DFT results

ZrSnSe3S in Pmn21 | r2SCAN+rVV10 | states at Fermi level with spin-orbit coupling 0.13 per eV per atom
aluminum chromium selenide (AlCr$_{2}$Se$_{4}$) in Fd-3m, (100) surface plane, outermost layer a half layer of Al, subsurface Cr$_{2}$Se$_{4}$ | DFT (r2SCAN) | mean surface energy 0.61 J/m² | mean tensile surface stress averaged over directions 1.8 N/m
Ta0.75Ho0.25B2 in P6/mmm, random alloy | DFT (r2SCAN) | volume 10 Å³ per atom
manganese tin sulfide (Mn$_{2}$SnS$_{4}$) in Cmmm, (010) surface plane, outermost layer Mn$_{2}$S$_{2}$, subsurface SnS$_{2}$ and, on the other side, outermost layer SnS$_{2}$, subsurface Mn$_{2}$S$_{2}$ | DFT (r2SCAN) | mean surface energy 0.42 J/m² | mean tensile surface stress averaged over directions 1.2 N/m
face-centered cubic palladium, Te as a dilute alloying solute | DFT (r2SCAN) (remark: it replaces Pd) | heat of solution from its element -1.05 eV | heat of solution at saturation 0.20 eV | change of volume 4.9 Å³ per solute atom
YMgTl intermetallic in P-62m, (0001) surface plane, outermost layer Y$_{3}$Tl, subsurface Mg$_{3}$Tl$_{2}$ and, on the other side, outermost layer Mg$_{3}$Tl$_{2}$, subsurface Y$_{3}$Tl | DFT (r2SCAN) | mean surface energy 1.28 J/m² | mean tensile surface stress averaged over directions 0.4 N/m
La$_{3}$ONSe$_{2}$(010) in C2/m, outermost layer La$_{3}$ONSe$_{2}$, subsurface La$_{3}$ONSe$_{2}$ | DFT (r2SCAN) | surface energy 0.9 J/m²
GaSi64 in P-43m, (100) surface, ending in 8 Si over 8 Si, 8 Si, 8 Si, 8 Si, 8 Si and GaSi8 and, on the other side, ending in 8 Si over GaSi8 | DFT (r2SCAN) | mean surface energy 1.35 J/m² | mean tensile surface stress averaged over directions 0.8 N/m
PbReO$_{4}$F in C2/m | r2SCAN+rVV10 | exfoliation energy 16.3 meV/Å² | exfoliation energy 71 meV/atom | exfoliation energy without relaxing the layer 22.7 meV/Å²
akimotoite (magnesium metasilicate) in R-3, vacant Mg site (Va$_{\mathrm{Mg}}$) | r2SCAN with HSE06 band edges | transition level above valence band (-1/-2) 2.56 eV | transition level below conduction band (-1/-2) 5.58 eV
gadolinium indium iodide (GdInI$_{6}$) in C2 | hybrid DFT (HSE06) | calculated layer band gap 2.63 eV
Ba4ErRu3O12 in Cm, (31-1) surface, ending in half a plane of O over Ba4ErRu3O4 | DFT (r2SCAN) | surface energy 1.3 J/m²
rock-salt CsF in Fm-3m, (110) surface, ending in CsF over CsF, from the bulk band edges | hybrid DFT (HSE06) | electron affinity -0.5 eV
CsH$_{3}$P$_{2}$O$_{6}$(110) in P-1, outermost layer H, subsurface O, from the bulk band edges | DFT (r2SCAN) | electron affinity -0.3 eV
calcium indium sulfide in Cccm, substitutional Li on the Ca site (Li$_{\mathrm{Ca}}$) | r2SCAN with HSE06 band edges (remark: further charges may be stable) | zero phonon line (electron capture at charge 0) 2.59 eV | relaxation energy (electron capture at charge 0) 0.75 eV | mean phonon energy (electron capture at charge 0) 24 meV | lower bound on the Huang Rhys factor (electron capture at charge 0) 31.6 | classical barrier to nonradiative capture (electron capture at charge 0) 1.13 eV | emission peak if radiative (electron capture at charge 0) 1.84 eV
In7AlP8 in F-43m, P on Al's site | r2SCAN+rVV10 with HSE06 band edges | zero phonon line (hole capture at charge 0) 0.95 eV | relaxation energy (hole capture at charge 0) 0.21 eV | mean phonon energy (hole capture at charge 0) 29 meV | lower bound on the Huang Rhys factor (hole capture at charge 0) 7.2 | classical barrier to nonradiative capture (hole capture at charge 0) 0.67 eV | emission peak if radiative (hole capture at charge 0) 0.75 eV